DFT results

Task: estimate the ωB97M-V//ωB97X-D3(BJ) result for the reactant complex of the gas-phase reaction Si(CH3)3(N(CH3)2) + Si(NH2)(OSiH3)3 → Si(CH3)3(NH2) + Si(OSiH3)3(N(CH3)2) (singlet; second reactant: a molecular model of an amino group on oxide; surface modeled: silicon oxynitride) (remark: not checked against measurements).
Answer: enthalpy at 298 K relative to the separated reactants -31.0 kJ/mol

Q: What does ωB97M-V//ωB97X-D3(BJ) give for the reactant complex of the gas-phase ligand exchange Al(CH3CH(CH3)O)(CH3)2 + SiH3N(CH3)2 → Al(N(CH3)2)(CH3)2 + SiH3OCH(CH3)2 (in the singlet electronic state) (remark: not checked against measurements)?
A: The enthalpy at 298 K relative to the separated reactants is -109.2 kJ/mol.

Q: What does r2SCAN-D4//ωB97X-D3(BJ) give for the reactant complex of the gas-phase reaction Hf(CH3O)3Cp + SiH(OSiH3)3 → Hf(Si(OSiH3)3)(CH3O)2Cp + CH3OH (singlet; second reactant: a molecular model of a hydride; surface modeled: silica) (remark: not checked against measurements)?
A: The enthalpy at 298 K relative to the separated reactants is -47.2 kJ/mol.

Task: estimate the r2SCAN-D4//ωB97X-D3(BJ) result for the reactant complex of the gas-phase oxidative addition Mo(CH2CHCH2)Cp(CO) + H2O → MoH(CH2CHCH2)Cp(OH)(CO) (in the singlet electronic state) (remark: not checked against measurements).
Answer: enthalpy at 298 K relative to the separated reactants -79.6 kJ/mol